First-principles data

[r2SCAN] Sn4Au3AgCa2 in P-4m2, #115: L* = 73, CIE 1976 a* coordinate = 0.00, b* = -4, C* value in CIELAB color space = 4
[r2SCAN] IrCa3Sr in C2/m, #12: L* = 75, CIE 1976 a* coordinate = 5, b* = 5, C* value in CIELAB color space = 7
[r2SCAN+rVV10] GeSe2F5 in C2/m, #12: L* = 41, CIE 1976 a* coordinate = 0.00, b* = -4, C* value in CIELAB color space = 4
[r2SCAN] CuIrRhHf in Pmmm, #47: L* = 80, CIE 1976 a* coordinate = 1, b* = -1, C* value in CIELAB color space = 1
[r2SCAN] Ru6ZrP4 in P-6m2, #187: L* = 78, CIE 1976 a* coordinate = 0.00, b* = -2, C* value in CIELAB color space = 2
[r2SCAN] FeMgSc2 in P4/mmm, #123: L* = 79, CIE 1976 a* coordinate = -2, b* = 1, C* value in CIELAB color space = 2
[r2SCAN] NiFe2W in I-4m2, #119: L* = 80, CIE 1976 a* coordinate = 1, b* = -3, C* value in CIELAB color space = 3
[r2SCAN] CuNi2B2 in P4/mbm, #127: L* = 74, CIE 1976 a* coordinate = -1, b* = -1, C* value in CIELAB color space = 1